HSbSe2 (C2/m)
functional: ωB97X
calculated band gap: 5.44 eV

Hf4CrFe3 (P4/mmm)
functional: LDA
calculated band gap: 0.00 eV

Li6Cu2In (Immm), on the lattice of Cu2Au6In
functional: r2SCAN+rVV10
calculated band gap: 0.00 eV

ordered LuSe0.8S0.2 (I4/mmm), -3% biaxial strain in the (001) plane, other dimensions held
functional: HSE06
calculated band gap: 0.00 eV